With B3LYP, we obtain for Tl3AsS3 (R3m) a calculated smallest direct gap of 1.876 eV. With SCAN, we obtain for magnesite (MgCO3) (R-3c) (remark: doubtful: it includes the strain energy of another functional's geometry) an energy of formation of -2.29 eV/atom. In the lab, it shows a formation enthalpy of -1095.8 kJ/mol (298 K).